DFT results

Y₂PtAu (P2₁/m, no. 11) was studied in r²SCAN, where its colour CIELAB (L*) equals 74, its colour CIELAB (a*) equals 8, its colour CIELAB (b*) equals 7 and its colour CIELAB (C*) equals 10.

TiCuSb (I4/mmm, no. 139) was studied in r²SCAN, where its colour CIELAB (L*) equals 73, its colour CIELAB (a*) equals 1, its colour CIELAB (b*) equals 2 and its colour CIELAB (C*) equals 2.

Ca₃Mg₂Ag₄ (C2/m, no. 12) was studied in r²SCAN, where its colour CIELAB (L*) equals 90, its colour CIELAB (a*) equals -1, its colour CIELAB (b*) equals 0.00 and its colour CIELAB (C*) equals 1.

Sr₄InSnN₂ (Amm2, no. 38) was studied in r2SCAN+rVV10, where its colour CIELAB (L*) equals 69, its colour CIELAB (a*) equals 5, its colour CIELAB (b*) equals 0.00 and its colour CIELAB (C*) equals 5.

Ba₃Mg₈Zn₃ (Immm, no. 71) was studied in r²SCAN, where its colour CIELAB (L*) equals 84, its colour CIELAB (a*) equals 3, its colour CIELAB (b*) equals 2 and its colour CIELAB (C*) equals 4.

Within r²SCAN, Ca2Ir2GaAl (Ibam) is found to have a colour CIELAB (L*) of 80, a colour CIELAB (a*) of 3, a colour CIELAB (b*) of 0.00 and a colour CIELAB (C*) of 3.

Within r²SCAN, Ca2Rh2GeSi (P4mm) is found to have a colour CIELAB (L*) of 76, a colour CIELAB (a*) of -9, a colour CIELAB (b*) of 12 and a colour CIELAB (C*) of 14.

MoCu₅ (P4/mmm, no. 123) was studied in r²SCAN, where its colour CIELAB (L*) equals 83, its colour CIELAB (a*) equals 4, its colour CIELAB (b*) equals 6 and its colour CIELAB (C*) equals 7.

Sr4Mg3Zn2 (C2/m) was studied in r²SCAN, where its colour CIELAB (L*) equals 86, its colour CIELAB (a*) equals 0.00, its colour CIELAB (b*) equals 6 and its colour CIELAB (C*) equals 6.

Within r²SCAN, Cu₅AuZn₄ (P4/mmm, no. 123) is found to have a colour CIELAB (L*) of 91, a colour CIELAB (a*) of 1, a colour CIELAB (b*) of 28 and a colour CIELAB (C*) of 28.

NdNi₂In (Pmma, no. 51) was studied in r²SCAN, where its colour CIELAB (L*) equals 79, its colour CIELAB (a*) equals -1, its colour CIELAB (b*) equals 0.00 and its colour CIELAB (C*) equals 1.

Within r²SCAN, PrRh4B4 (P42/nmc) is found to have a colour CIELAB (L*) of 77, a colour CIELAB (a*) of 2, a colour CIELAB (b*) of -2 and a colour CIELAB (C*) of 3.

HfAuSi (C2/m, no. 12) was studied in r²SCAN, where its colour CIELAB (L*) equals 77, its colour CIELAB (a*) equals -2, its colour CIELAB (b*) equals 2 and its colour CIELAB (C*) equals 3.

YPd2Zn9 (I41/amd) was studied in r²SCAN, where its colour CIELAB (L*) equals 82, its colour CIELAB (a*) equals 4, its colour CIELAB (b*) equals 5 and its colour CIELAB (C*) equals 7.

Within r²SCAN, V₄Mo (R3̄m, no. 166) is found to have a colour CIELAB (L*) of 80, a colour CIELAB (a*) of -1, a colour CIELAB (b*) of 3 and a colour CIELAB (C*) of 3.

HfPd₆Ge (Cmmm, no. 65) was studied in r²SCAN, where its colour CIELAB (L*) equals 80, its colour CIELAB (a*) equals 1, its colour CIELAB (b*) equals -3 and its colour CIELAB (C*) equals 3.